orthorhombic BrI₂PbTl in Pmmm, no. 47, at 1 GPa / r2SCAN (remark: doubtful) / electron band mass 0.57 m_0